RbCuIn2Br8 [R-3] by r2SCAN+rVV10 -> electron mass (in the ab plane) 0.35 m_e, electron mass (along c) 0.53 m_e
CrSn2F6 [P-1] by r2SCAN+U+rVV10 -> electron mass (at 18° from c) 0.48 m_e, electron mass (at 19° from the normal to the ac plane) 0.75 m_e, electron mass (at 2° from the normal to the bc plane) 1.2 m_e
Sr2CaSnS4 [#10] by r2SCAN+rVV10 -> electron mass (along b) 0.37 m_e, electron mass (along [101]) 0.39 m_e, electron mass (along [10−1]) 0.86 m_e
GdCu2ScO4 [#164] by DFT (r2SCAN) -> electron mass (in the ab plane) 1.1 m_e, electron mass (along c) 3.4 m_e
Eu2(C4O4)2(C2O4)·4H2O [P21/c] by r2SCAN+rVV10 -> electron mass (along b) 12 m_e, electron mass (along [10−1]) 15 m_e
BaCl4 [#2] by r2SCAN+rVV10 -> electron mass (at 11° from [1−1−1]) 1.2 m_e, electron mass (at 4° from [01−1]) 18 m_e, electron mass (at 20° from [111]) 46 m_e
In3O3N [#166] by DFT (r2SCAN) -> electron mass (in the ab plane) 0.17 m_e, electron mass (along c) 0.16 m_e
Ba3GaSe4Cl [#62] by r2SCAN+rVV10 -> electron mass (along b) 0.50 m_e, electron mass (along a) 0.84 m_e, electron mass (along c) 1.5 m_e
NaPH2Se2 [#12] by r2SCAN+rVV10 -> electron mass (at 2° from [10−1]) 0.25 m_e, electron mass (across that direction) 0.95 m_e
TlRuCl6 [R-3m] by r2SCAN+rVV10 -> electron mass (in the ab plane) 12 m_e, electron mass (along c) 4.6 m_e
RbBiIn2Br6 [#146] by r2SCAN+rVV10 -> electron mass (in the ab plane) 1.9 m_e, electron mass (along c) 1.5 m_e
CmCoH4 [#63] by DFT (r2SCAN) -> electron mass (along c) 0.77 m_e, electron mass (along b) 1.4 m_e, electron mass (along a) 1.8 m_e
LiNpI6 [#162] by r2SCAN+rVV10 -> electron mass (in the ab plane) 1.7 m_e, electron mass (along c) 2.6 m_e
Cs3HoEr2S6 [#12] by r2SCAN+rVV10 -> electron mass (along a) 0.43 m_e, electron mass (along b) 0.43 m_e, electron mass (normal to the ab plane) 0.55 m_e
alpha-K2Hg3Ge2S8 by r2SCAN+rVV10 -> electron mass (along a) 0.33 m_e, electron mass (along b) 0.34 m_e, electron mass (along c) 0.73 m_e
Y3AuS6 [#2] by DFT (r2SCAN) -> electron mass (at 10° from c) 0.49 m_e, electron mass (at 11° from b) 0.66 m_e, electron mass (at 14° from the normal to the bc plane) 7.1 m_e
Cs2NaCrI6 [#164] by r2SCAN+U+rVV10 -> electron mass (in the ab plane) 1.4 m_e
NaPbMgCl6 [#163] by r2SCAN+rVV10 -> electron mass (in the ab plane) 1.8 m_e, electron mass (along c) 6.5 m_e
Bi4NiS7 [#12] by DFT (r2SCAN) -> electron mass (along a) 1.2 m_e, electron mass (along b) 1.2 m_e
Rb2ScInTe4 [#121] by r2SCAN+rVV10 -> electron mass (in the ab plane) 14 m_e, electron mass (along c) 1.1 m_e
CuCrSe2 (copper chromium diselenide) [#160] by DFT (r2SCAN) -> electron mass (in the ab plane) 1.7 m_e
CaMnFeF6 [P42nm] by r2SCAN+U -> electron mass (in the ab plane) 0.59 m_e, electron mass (along c) 0.53 m_e
Sn2VCl6 [P21/c] by r2SCAN+U+rVV10 -> electron mass (along c) 0.30 m_e, electron mass (normal to the bc plane) 2.3 m_e, electron mass (along b) 3.3 m_e
Cs2Ti(BO3)2 [#166] by DFT (r2SCAN) -> electron mass (in the ab plane) 1.3 m_e, electron mass (along c) 21 m_e